Simulation summary

Q: What does HSE06 on r²SCAN geometries give for an O atom (bonded to 1 In and 3 Zn; 3.05 Å from the defect) at an O vacancy holding one H (charge +1; as H on metal; the missing O was bonded to 1 In and 2 Zn; nearest metals Zn at 1.8 Å, In at 2.1 Å, Zn at 2.4 Å, Zn at 3.4 Å and Zn at 3.5 Å) in In-Zn-O in the amorphous phase (In:Zn at. ratio 1:1) (remark: such values missed their lab check; a learned potential made the glass; the structure isn't a minimum in HSE06)?
A: The quadrupole coupling C_Q of ¹⁷O is -1.31 MHz.

Q: What does rev-vdW-DF2 on r²SCAN+rVV10 geometries give for the reaction Ga-O + NH3 → Ga-NH2 + H-O of one molecule with one Ga-O bond in InGaZnO$_{4}$ (amorphous) (at a 1.84 Å scissile bond chosen as representative, where the attacked gallium has 4 O ligands and the leaving oxygen binds 2 Ga and 1 Zn at 118° and 122° to the bond) (remark: barely checked against measurements; a learned potential made the glass; other bonds change too; probably about 0.2 eV too low, to judge by coupled cluster on molecules; the search is unsure in glasses with a metal; the attacked bond doesn't fully break)?
A: The transition-state energy (relative to the free gas and the empty glass) is 2.28 eV.

Q: What does r²SCAN ΔSCF on r²SCAN+rVV10 geometries give for an N atom (in C10H31N5Ta, which has no bond to the surface; bonded to 2 C and Ta; N-C 1.44 to 1.45 Å, N-Ta 2.02 Å) of reacted Ta(NMe2)5 (turned into C10H31N5Ta (with H from the slab, with no bond to the surface)) on Ru(0001), with a full layer of H in fcc hollows (coverage 0.99 per nm²) (remark: not checked against measurements; other products may be lower)?
A: The initial-state part of the N 1s shift (relative to N bonded to 2 C and Ta in gaseous Ta(NMe2)5, a mean over 5 such atoms, after adding the adsorbate-free surface's work function) is 2.80 eV.

Q: What does DD-r²SCAN give for the point defect Hg$_{\mathrm{Mg}}$ in B1 MgO (μ$_{tot}$(q = 0) = 0 μB, μ$_{tot}$(q = -1) = 1 μB) (remark: such barriers missed their lab check, and real ones can be far lower)?
A: The Marcus capture barrier (electron capture at charge 0) is 0.03 eV.

Q: What does DD-PBE0 on HSE06 geometries give for C on O's site next to Ta on Zr's site in monoclinic ZrO2 in P21/c (charge 0, spin 1/2, on the O site with 4 Zr at a mean 2.21 Å, about C1 symmetry, nucleus: O with 3 Zr at 2.15 to 2.28 Å and 1 Ta at 2.21 Å, 2.54 Å from the atom with the most spin) (remark: this charge is never the stable one)?
A: The isotropic ¹⁷O hyperfine coupling a is -21.9 MHz, the axial ¹⁷O hyperfine coupling b (A∥ = a + 2b) is -9.43 MHz, the quadrupole coupling eQVzz/h of ¹⁷O is -1.57 MHz and the net spin on the atom (in its Voronoi cell) is 0.058 electrons.

Task: estimate the HSE06 on r²SCAN+rVV10 geometries result for Se-substituted zinc blende Zn$_{0.67}$Mg$_{0.33}$O (2.08% of anion sites) (stress-free, Zn$_{32}$Mg$_{16}$O$_{47}$Se SQS supercell, one configuration) (remark: not checked against measurements).
Answer: energy relative to the wurtzite phase 31.5 meV per formula unit

Task: estimate the PBEsol result for the band of the rock of CH3 bonded to Si (mixed with the antisymmetric Si-C stretch of CH3 bonded to Si; the 2nd highest in wavenumber of 3 such; 2 modes per cell) at the reacting site before the step O-SiMe3* + InMe3 → O-InMe2* + SiMe4 (earlier: SiMe3(NMe2) binds at O-H and loses NMe2 as HNMe2) on α-cristobalite SiO2(101) with 4.9 single silanols per nm² (1.6 nm² cell) (remark: not checked against measurements; rough, from few k-points).
Answer: infrared intensity (per cell, summed over both in-plane directions) 97 km/mol

Task: estimate the ωB97M-V//ωB97X-D3(BJ) result for gaseous W(PF3)4 (name: tetrakis(trifluorophosphine)tungsten).
Answer: change in the cation's energy on relaxing from the neutral's geometry -0.67 eV and change in the anion's energy on relaxing from the neutral's geometry -0.31 eV

Task: estimate the PBEsol on r²SCAN+rVV10 geometries result for a substrate-free Hf$_{0.5}$Zr$_{0.5}$O$_{2}$ film with a thickness of 6 cation layers, cut parallel to the (001) plane of the polar Pca21 crystal (polar axis c, Hf and Zr in alternating planes, 1×2 cell, with 2 OH⁻ on the positive face and 2 H⁺ on the negative face, doped with 1 Mg for Hf and 1 O vacancy per 53 Å² cell, dopants in the outermost cation layer at the positive face) (remark: not checked against measurements).
Answer: solution energy (taking up rock-salt MgO and giving off monoclinic HfO2) 0.259 eV per Mg

Q: What does HSEsol give for the Ag$_{\mathrm{Zn}}$–V$_{\mathrm{Zn}}$ pair in zinc-blende ZnS in F-43m, no. 216 (lowest formation energy configuration for each q) (remark: not checked against measurements)?
A: The transition level above valence band (-1/-2) is 1.49 eV, the pressure coefficient of the transition level's height above the valence band (-1/-2) is -27 meV/GPa and the pressure coefficient of the transition level's depth below the conduction band (-1/-2) is 85 meV/GPa.

Task: estimate the binary-encounter-Bethe (BEB) theory on G0W0 levels//ωB97X-D3(BJ) result for gaseous WH6 (name: tungsten hexahydride) (remark: not checked against measurements).
Answer: electron-impact ionization rate coefficient (Maxwellian electrons, kT = 2 eV) 2.4e-16 m³/s, electron-impact ionization rate coefficient (Maxwellian electrons, kT = 3 eV) 2.2e-15 m³/s, electron-impact ionization rate coefficient (Maxwellian electrons, kT = 5 eV) 1.4e-14 m³/s and electron-impact ionization rate coefficient (Maxwellian electrons, kT = 10 eV) 7.1e-14 m³/s

Task: estimate the HSE06 + transition-state theory with a kT/h prefactor result for oxygen vacancy near the Al$_{2}$O$_{3}$/Si(001) interface (0.5 Å into the amorphous Al2O3 from interface 2, the lower (001) face of Si against Al2O3, total charge +1, reaction: H in the O vacancy → the vacancy + H on a nearby anion) (remark: one path at one site in one model; not checked against measurements).
Answer: log10 of the zero-point-corrected forward rate per second (at 125 °C) -5.2 and log10 of the zero-point-corrected forward rate per second (at 400 °C) 2.4

Q: What does r²SCAN with HSE06 band edges + a polaron self-interaction correction give for Zr on In's site in InAlP2 in P-4m2 (remark: such peaks were too low in GaN; this method missed its lab check on levels)?
A: The emission peak if radiative (hole capture at charge 0) is 1.28 eV.

Task: estimate the RPBE on r²SCAN geometries result for one impact of a neutral 25 eV Kr atom on Si(100)-(2×1), with one Br on each dimer atom (incident along the normal, aimed at a point 0.1 Å from the highest Si atom, on a line that passes 0.77 Å from Br 2.1 Å above the top and 0.10 Å from Si at the top, slab at 0 K) (remark: not checked against measurements; one trajectory, not a mean).
Answer: lasting energy change (of the relaxed slab and whatever left it, at rest, over the untouched slab and the free projectile) 5.52 eV

Q: What does ωB97M-V//r²SCAN+rVV10 give for the ligand transfer F* + SiHCl(CH3)2 → Cl* + SiHF(CH3)2, which hands Cl to a top Pb atom (originally bonded to 7 F) on beta-PbF$_{2}$ (111) (1.35 nm² supercell) (remark: r2SCAN+rVV10 missed its lab check on barriers; a more strongly bound state lies off this path)?
A: The overall barrier (largest rise from any state to a later one, desorption included) is 0.49 eV.

Q: What does transition-state theory on PBEsol with r²SCAN+rVV10's prefactor give for a single H adatom on W(100) (remark: the same calculation in r2SCAN+rVV10 missed its lab check on barriers)?
A: The rate per path of hopping in the easiest direction (25 °C) is 4.8e+06 s⁻¹, the rate per path of hopping in the easiest direction (100 °C) is 1.1e+08 s⁻¹, the rate per path of hopping in the easiest direction (250 °C) is 3.8e+09 s⁻¹ and the rate per path of hopping in the easiest direction (400 °C) is 2.9e+10 s⁻¹.

Task: estimate the transition-state theory on RPBE//r²SCAN+rVV10 result for the reaction O-H* + Si3H8 → O-SiH2(SiH3)* + SiH4 (first ligand exchange) on hydroxylated m-HfO$_{2}$(-111) (2.3 terminal OH nm⁻², 2.3 bridging OH nm⁻²) (cell area 1.31 nm²) (remark: r2SCAN+rVV10 missed its lab check on barriers).
Answer: log10 of the rate of crossing the barrier in s⁻¹ (from the gas at 1 Torr, per free site, 100 °C) -17.8, log10 of the rate of crossing the barrier in s⁻¹ (from the gas at 1 Torr, per free site, 200 °C) -14.0, log10 of the rate of crossing the barrier in s⁻¹ (from the gas at 1 Torr, per free site, 300 °C) -11.6 and log10 of the rate of crossing the barrier in s⁻¹ (from the gas at 1 Torr, per free site, 400 °C) -9.9

Task: estimate the finite-field PBEsol result for those unreacted O-H bonds that were held in place (1 per cell) around the step O-H* + SiMe3(NMe2) → O-SiMe3* + HNMe2 on Si0.5Ge0.5(100), with OH on each dimer's Si and H on its Ge, on alternate sides of the row (1.2 nm² cell) (remark: not checked against measurements; one random arrangement of the alloy; the product may have lower forms; each bond is taken as a local mode).
Answer: summed infrared intensity of their stretches (after the step, field normal to the surface) 12 km/mol

Task: estimate the ωB97M-V//r²SCAN+rVV10 result for the reaction Ge(acac)4* + 4 H* (on O) → Ge vacancy holding 4 H + Ge(acac)4(g) at a top Ge atom (originally bonded to 5 O) on pristine rutile GeO$_{2}$(110) (1.43 nm² supercell) (remark: not checked against measurements; crowded by its periodic images; sensitive to the slab's thickness).
Answer: desorption energy of the etch product 3.74 eV

Q: What does r²SCAN give for F on O's site next to Si on Hf's site in HfSiO4 in I41/amd (charge +1) (remark: such values missed their lab check, which had only other elements)?
A: The initial-state Hf 4f binding-energy shift from the perfect crystal (one atom 2.9 Å from the defect's centre) is 0.64 eV.

Task: estimate the r²SCAN + one-dimensional multiphonon theory with HSE06 coupling result for the F$_{\mathrm{O}}$–V$_{\mathrm{O}}$ pair in α-Al$_{2}$O$_{3}$ (μ$_{tot}$(q = -1) = 0 μB, μ$_{tot}$(q = -2) = 1 μB) (remark: a lower electronic state was found; the same atoms are lower as another defect; from an extrapolated curve; such values missed their lab check badly, and real capture can be far faster).
Answer: direct multiphonon capture cross-section at 300 K (electron capture at charge -1) 3.3e-22 cm²

Task: estimate the RPBE + harmonic transition-state theory on rescaled r²SCAN geometries and vibrations result for Cl$_{\mathrm{i}}$ diffusion in AlTi$_{2}$C in P6$_{3}$/mmc, no. 194 (slowest direction, parallel to [001]) (remark: not checked against measurements; one saddle of the network is mostly a move of host atoms, with an assumed prefactor; a lower path may have been missed; most of the impurity would be trapped at vacancies, so a measured diffusivity would be lower).
Answer: log10 of the diffusivity in m²/s (100 °C) -67.1, log10 of the diffusivity in m²/s (400 °C) -39.9, log10 of the diffusivity in m²/s (800 °C) -27.3, activation energy of diffusion (Arrhenius slope at 400 °C) 4.51 eV and log10 of the diffusion prefactor D0 in m²/s (400 °C) -6.1

Task: estimate the HSE06 result for Ru on La's site in hexagonal La2O3 in P-3m1 (remark: this charge state isn't settled).
Answer: distance from the Ru atom to its nearest neighbour, O (charge +5) 1.88 Å and displacement of the Ru atom from the lattice site (charge +5) 0.55 Å

Task: estimate the HSE06 ΔSCF on r²SCAN geometries result for the nearest metal to an H on metal at an O vacancy holding one H (charge -1; with two electrons trapped on metals) in amorphous In-Ga-Zn oxide (In:Ga:Zn = 2:1:2) (remark: not checked against measurements; a learned potential made the glass; without the cell's charged background, about 0.2 eV higher per unit of positive charge; some sites may ionize in a larger cell; most sites are probably less stable than at charge +1).
Answer: core-level Zn 2p binding-energy shift (relative to its element's mean in the defect-free film, mean over 7 sites where that is Zn) 0.19 eV, core-level Zn 2p binding-energy shift (relative to its element's mean in the defect-free film, lowest of 7 sites where that is Zn) -0.03 eV and core-level Zn 2p binding-energy shift (relative to its element's mean in the defect-free film, highest of 7 sites where that is Zn) 0.54 eV